First-principles data

RbCrO2 [R-3m]; r²SCAN+rVV10; density 5.49 g/cm³; energy above competing phases 20 meV/atom; cohesive energy 4.66 eV/atom